Calculated properties

PBEsol gives Sc3Co4Hg (space group R-3m) (on the lattice of Sc3Co4Zn) a DOS within ~0.2 eV of E_F of 0.524 states/eV per atom.
r2SCAN+rVV10 predicts that Zn₂CaAs₂ (space group P4/nmm, tetragonal) (remark: doubtful) has a DOS within ~0.2 eV of E_F of 0.233 states/eV per atom.
r2SCAN gives PbTiO3 (space group Amm2) an effective mass of electrons of 0.90 m_e.
PBEsol gives Co₃Fe₂Mn₅ (space group P4/mmm, tetragonal) a DOS within ~0.2 eV of E_F of 0.965 states/eV per atom, a spin polarisation of the electronic states near the Fermi level of 77.60 % and a largest local spin magnetic moment μ_spin of 2.638 μB.